According to HSE06 ΔSCF on r2SCAN+rVV10 geometries, a C atom (in C6H18N3Ti; bonded to 3 H and N; one of 6 alike) of the adsorbed product of the step O-H* + Ti(NMe2)4 → O-Ti(NMe2)3* + HNMe2 on AlN(10-10) with one OH on each surface Al atom and one H on each surface N atom (surface coverage 1.08 nm⁻²) (remark: not checked against measurements; the surface is metastable, as it has a lower form; the product may have lower forms) has a core-level C 1s binding-energy shift relative to C bonded to 3 H and N in gaseous Ti(NMe2)4, a mean over 8 such atoms of -0.15 eV.
According to DFT-r2SCAN, Mg solute atom at the Σ3 (111) symmetric tilt grain boundary about [1-10] in fcc Ir (most favorable segregation site, 1 solute per 0.77 nm²) has a nearest Ir neighbor distance of the Mg solute of 2.73 Å, a Q_Bader(Mg solute) of 1.64 e and an atomic volume of the Mg solute (Voronoi) of 14.4 Å3.
According to r2SCAN+rVV10, anion-substituted t-phase Hf0.5Zr0.5O2 (P42/nmc) with 3.12% N and 3.12% F on anion sites (fully relaxed, single Hf16Zr16O60N2F2 SQS) (remark: not checked against measurements; the tetragonal cell is distorted, and is tetragonal only on average) has a smallest of the three pseudocubic lattice parameters of 5.079 Å, an intermediate pseudocubic lattice parameter of 5.091 Å and a largest of the three pseudocubic cell lengths of 5.204 Å.
According to ωB97M-V/SMD//B3LYP-D4, the third intermediate in the aqueous cleavage of the Si-O bond of SiF-O at a corner of the prism Si6O9, on the edge between its two triangles, whose other corners bear H (a cluster model of SiO2) by HF2⁻ (3 further explicit waters, etchant at 1 mol/L, associative path; at this point: adduct) has a Wiberg bond index (WBI) for the Si-O bond to the departing group of 0.30, a charge of the central Si in Knizia's intrinsic atomic orbital scheme of 1.94 e and an IAO charge on the leaving O of -0.85 e.
According to HSE06 on r2SCAN geometries, the 60 Zn atoms in amorphous GaZnO_x (Ga/Zn = 1/5) (quenched, defect-free, sample ID 3) (remark: such values missed their lab check; a learned potential made the glass) has a ⁶⁷Zn C_Q magnitude averaged over all sites of 22.5 MHz, a mean absolute ⁶⁷Zn quadrupolar coupling constant C_Q over the 47 sites coordinated by 4 O atoms of 22.6 MHz and a mean absolute ⁶⁷Zn quadrupolar coupling constant C_Q over the 11 sites coordinated by 5 O atoms of 16.8 MHz.
At the DFT-HSE06 level, the Cl_O–Ta_Zr center in m-ZrO2 (charge +1, spin 1/2, on the O site with 3 Zr at a mean 2.09 Å, about C1 symmetry, nucleus: Cl with 1 Ta at 2.37 Å, 2 Zr at 2.45 to 2.61 Å and 3 O at 2.63 to 2.71 Å, part of the defect, 2.37 Å from the atom with the most spin) (remark: the isotropic part lacks core polarization; in a test radical the isotropic part was over 25% off the all-electron value) shows a chlorine-35 hyperfine interaction principal value closest to zero of -3.10 MHz, a ³⁵Cl HFC tensor principal component (intermediate in magnitude) of -6.09 MHz and a largest-magnitude principal value of the ³⁵Cl hyperfine tensor of -8.80 MHz.
According to PBE0-D3(BJ) on r2SCAN+rVV10 geometries, the reaction Si-CH3 + HBr → Si-Br + CH4 of one molecule with one Si-CH3 bond in porous OSG (SiCOH) with CH3/Si = 2/3 (Si27C18O45H54 cell) (attack on Si bonded to 3 O and 1 C, cleaving one 1.84 Å bond to C that carries 3 H and 1 Si, at 111°, 111° and 111° to that bond, site chosen for low TS energy) (remark: the same calculation in r2SCAN+rVV10 missed its lab check on reaction energies; the glass is a bond-switching model) has an energy change on reaction (starting from the free gas and the empty glass, by-product lost to the gas phase, negative if energetically favoured) of -1.01 eV.
According to HSE06 on r2SCAN geometries, an H atom (neighbours In at 1.85 Å (which has 5 O), In at 2.03 Å (5 O); nearest O at 2.44 and 2.55 Å) at interstitial H (charge -1; as H on metal; nearest metals In at 1.8 Å, In at 2.0 Å, Ga at 3.2 Å, Zn at 3.3 Å and Ga at 3.5 Å) in amorphous 3:1:1 indium-gallium-zinc oxide (remark: such values missed their lab check, which had only other elements; a learned potential made the glass; usually not the lowest form at this charge) has a ²H NMR quadrupolar coupling parameter C_Q of 0.043 MHz and a quadrupolar asymmetry of 0.54.
According to optB88-vdW//rev-vdW-DF2, AlH(CH3)2* → AlH(CH3)* + CH3* over RhAl(110) terminated by Al and Rh, PF3 precoverage 3.0 nm⁻² (simulation cell of 1.01 nm² in the surface plane) (remark: the same calculation in rev-vdW-DF2 missed its lab check on clean surfaces' barriers; a bond is so stretched that an adsorbate may be little more than its pieces; the layer rearranges into a higher form than its reference, and a lower one may exist) has a reverse Ea relative to isolated adsorbed products of 0.60 eV.
According to r2SCAN+rVV10, a neutral S atom on C's site in H/diamond(111) (0.88 nm² slab cell) (remark: a carrier lies partly on the slab's underside; its electronic state is in doubt; the dopant has lost some of that site's bonds) has an average S–host bond length for S in the third atomic layer of 1.72 Å.
At the harmonic transition-state theory on RPBE//rev-vdW-DF2 level, N2H4* dissociation to NH2NH* + H* on C2H5/Ru(10-15) with 5.9 C2H5 species/nm² (1.35 nm² cell) (remark: the layer has a lower arrangement that the search missed; the barrier may be too high, as the path starts above the reactants' lowest state; the search may have missed a lower arrangement of the layer; any barrier to entering the layer is left out) shows a log10(sr) at 300 °C, with sr the reactive sticking coefficient without blocking by the layer of -15.4.
According to harmonic transition-state theory on RPBE//rev-vdW-DF2, SiH2I2* → SiH2I* + I* on Cl-precovered, Si-terminated TaSi2(10-12) (9.2 Cl/nm²) (simulation cell of 1.53 nm² in the surface plane) (remark: the surface itself rearranges; the layer rearranges into a higher form than its reference, and a lower one may exist; the layer has a lower arrangement that the search missed; the barrier may be too high, as the path starts above the reactants' lowest state; counts from the reactant's rearranged layer; the top may be too high, as its layer is in a higher form than the reactant's; may include a further rebuilding of the surface; the layer is metastable; DFT didn't follow the whole path) has a common logarithm of the rate constant of the back reaction in s⁻¹ per site, at 300 °C and unit coverages of 0.6.
At the r2SCAN+rVV10//rev-vdW-DF2 level, atomic I adsorbed on Al-terminated Ni2Al3(10-11) (remark: the same calculation in rev-vdW-DF2 missed its lab check) shows a ΔE_ads (negative for stable adsorption) of -3.45 eV and a reaction energy of formation from gaseous HI and gaseous H2 of -2.36 eV.
At the rev-vdW-DF2//r2SCAN+rVV10 level, the reaction Sn* + 4 F* + 4 SiI4(g) → Sn vacancy + SnI4(g) + 4 SiFI3(g) at a top Sn atom (originally bonded to 6 F) on (001)-oriented SnF4 surface (lateral cell area of 1.65 nm²) (remark: r2SCAN+rVV10 missed its lab check on which materials etch) shows a total reaction energy per atom removed of -1.28 eV.
According to DFT-HSE06, the Pt_Si–Li_i center in diamond cubic Si (charge -1, spin 1, about Cs symmetry, nucleus: Pt with 4 Si at 2.32 to 2.35 Å and 1 Li at 2.45 Å, part of the defect and with the most spin) (remark: transition-metal guests' couplings missed their lab check; the ground state is unsure; sensitive to the k-mesh; much of the isotropic part may be the PAW potential's error; rough, as it's sensitive to the k-mesh; the orbital term is left out, and may be large) has an isotropic ¹⁹⁵Pt hyperfine coupling constant A_iso of -38.1 MHz.
At the r2SCAN+rVV10 level, the ligand transfer F* + AlCl(CH3)2 → CH3* + AlFCl(CH3), which hands CH3 to a top Zn atom (originally bonded to 5 F; already with 1 CH3 in place of as many F) on ZnF2(110) (1.65 nm² cell) shows a r(C-Zn) at the TS, bond formed of 2.04 Å, a r(Al-F) at the TS, bond formed of 1.85 Å, an interatomic Al-C distance in the activated complex (bond cleaved by the reaction) of 2.37 Å and a lower bound on the imaginary frequency of the transition state of 44 cm-1.
At the HSE06 on r2SCAN geometries level, an O atom (bonded to 1 In and 3 Zn at 1.93 to 2.21 Å) in amorphous In-Zn oxide (In:Zn = 1:2) (defect-free, quenched sample 7) (remark: such values missed their lab check; a learned potential made the glass) shows a C_Q (e²qQ/h) of ¹⁷O of -1.47 MHz.
At the DFT (LDA) level, Ca-doped polar orthorhombic HfO2 (Pca2₁) with Ca on 6.25% of cation sites and charge-compensating vacancies on 3.12% of O sites ((111) film under +2% biaxial strain, one quasirandom Hf30Ca2O62 supercell, lowest of the unconstrained polarization-reversal paths found, 32 f.u. reversed) (remark: not checked against measurements; the path passes a structure below both polar states) shows a transition-state energy for polarization switching, relative to the initial polar state of 24.4 meV per formula unit.
At the DFT-r2SCAN level, a Zn atom (bonded to 4 O; 3.18 Å from the defect) at an O vacancy with one H 2.6 Å away (charge -1; as H on metal; the missing O was bonded to 2 In and 2 Zn; the metals nearest to the vacant site are Zn at 1.6 Å, In at 1.9 Å, In at 2.1 Å, Zn at 2.5 Å and Zn at 3.5 Å) in amorphous 2:1:1 indium-gallium-zinc oxide (remark: such values missed their lab check; a learned potential made the glass; metals trap two of the electrons, and in HSE06 such forms are almost never as stable as charge +1; the sign means little, as η is near 1) shows a ⁶⁷Zn C_Q of -20.2 MHz and a quadrupolar asymmetry of 0.97.
At the rev-vdW-DF2 level, SiHOC(CH3)(CHC(CH3)(O))* → SiOC(CH3)(CHC(CH3)(O))* + H* on Rh(100) (remark: this method missed its lab check; the path may rise further; only an estimate, as no saddle converged) shows an ETS − EIS, with the adsorbed reactant as initial state of 0.62 eV.
According to DFT-r2SCAN, an O atom (bonded to 2 Ga; 3.48 Å from the defect) at interstitial H (charge -1; as a hydroxyl; nearest metals Ga at 2.4 Å, Ga at 2.8 Å, Zn at 2.8 Å, In at 2.9 Å and In at 3.1 Å) in amorphous 2:3:1 indium-gallium-zinc oxide (remark: not checked against measurements; a learned potential made the glass; it may ionize in a larger cell; metals trap two of the electrons, and in HSE06 such forms are almost never as stable as charge +1; includes a lasting rearrangement of the glass; without the cell's charged background, about 0.2 eV higher per unit of positive charge; with the core hole its sign may differ) has an O 1s binding energy shift in the initial-state approximation, relative to the O mean in the pristine film of -0.66 eV and an initial-state O 1s core-level binding energy shift relative to the same atom in the defect-free structure of 0.15 eV.
At the DFT-r2SCAN level, O vacancy with added N near the amorphous HfO2/amorphous InGa3Zn2O8 interface (at a depth of 0.2 Å in amorphous HfO2 from interface 1) (remark: one site in one model; includes a wider rearrangement of the stack; a lower structure may be missing; not checked against measurements) shows a ΔE of the passivation reaction with N2 molecules as reference, EF = midgap of a-InGa3Zn2O8 (ΔE < 0 exothermic) of 0.05 eV and a ΔE_pass for NH3 → passivated defect + 3/2 H2, EF at midgap of a-InGa3Zn2O8 (negative = exothermic) of 1.04 eV.
According to HSE06 + a hydrogenic model with r2SCAN's band mass, K_i in ordered Mg0.125Zn0.875Se in F-43m (atomically ordered alloy) (remark: a lower state may be missing; the host's gap may be too narrow; this method missed its lab check) has a trap level Et − Ev (+/0) of 2.47 eV and a donor ionization energy (+/0) of 0.02 eV.
At the ωB97M-V/SMD//B3LYP-D4 level, the aqueous cleavage of the Si-C bond of Si(OH)2-CH2 in the ring Si(OH)2CH2(SiH2CH2) (a cluster model of SiC or SiCO) by water (microsolvated by 3 additional waters, in pure water, direct adduct-free channel) (remark: this method missed its lab check) shows a ΔE‡_elec(gas) contribution to ΔG‡ (25 °C) of 73.8 kJ mol⁻¹, a continuum solvation contribution to the Gibbs energy of activation at 25 °C of -7.5 kJ mol⁻¹, a zero-point correction to the Gibbs free energy barrier at 25 °C of 7.3 kJ mol⁻¹, a thermal enthalpy correction to ΔG‡ (excluding ZPE) at 25 °C of -4.5 kJ mol⁻¹ and a ΔG‡ − ΔH‡ at 25 °C (entropic term, −TΔS‡) of 54.1 kJ mol⁻¹.